{"compound": "cubic Cu3VSe4", "space_group": "P-43m", "method": "DFT-PBEsol", "shear modulus [GPa]": 24, "Young's modulus [GPa]": 59}
{"compound": "CuAlSnS4", "space_group": "Imma", "system": "(121) surface", "method": "DFT (r2SCAN)", "surface energy [J/m2]": 0.5}
{"compound": "trigonal Sc6Se2S", "space_group": "P-31m", "method": "r²SCAN+rVV10", "formation energy [eV/atom]": -1.3}
{"compound": "Ho2CuS", "space_group": "Cmcm", "system": "(101) surface", "method": "DFT (r2SCAN)", "surface energy [J/m2]": 1.0}